Simulation summary

Cl-passivated Si(100)-2×1 surface (one Cl per dimer atom) relative to amorphous SiO₂ with 4.1 OH groups per nm², initial uptake of BCl3 with no inhibitor, at 10 Pa precursor; transition-state theory on optB88-vdW//r2SCAN+rVV10 (no better than guessing on published processes) (remark: r2SCAN+rVV10 missed its lab check on sticking probabilities; first steps on ideal surfaces, not a film's selectivity; one patch of a glass that a learned potential made; the limits are for a further step that takes 1 s or no time; the slab has a lower form; this approach missed its lab check on selectivity); lower limit of the log10 uptake rate ratio (Cl-terminated Si/SiO₂) at 400 °C: -27.5; lower limit of the log10 uptake rate ratio (Cl-terminated Si/SiO₂) at 500 °C: -25.5; lower limit of the log10 uptake rate ratio (Cl-terminated Si/SiO₂) at 600 °C: -24.0; upper limit of log10 selectivity (ratio of uptake rates) for Cl-terminated Si over SiO₂ at 400 °C: -22.6; upper limit of log10 selectivity (ratio of uptake rates) for Cl-terminated Si over SiO₂ at 500 °C: -19.8; upper limit of log10 selectivity (ratio of uptake rates) for Cl-terminated Si over SiO₂ at 600 °C: -17.6